Simulation summary

Q: What does PET-OMat, by classical dynamics give for LiCrGeO4 [Pmc21] (element: Li, temperature: 400, vacancies: 2) (remark: an upper limit)?
A: The log10 of Li's tracer diffusion coefficient (or its upper limit) at 400 K with 2% of its sites empty, in dynamics under a universal potential is -5.86 cm²/s and the log10 of Li's ionic conductivity (or its upper limit) at 400 K with 2% of its sites empty, in dynamics under a universal potential is -1.05 S/cm.